scalar-relativistic Hartree-Fock run on free pair of neutral carbon and potassium atoms, lowest state identified, atoms colliding head-on, vs. initial relative kinetic energy (remark: not checked against measurements) finished: distance of closest approach (at 1000 eV) = 0.3181 Å, distance of closest approach (at 3000 eV) = 0.1886 Å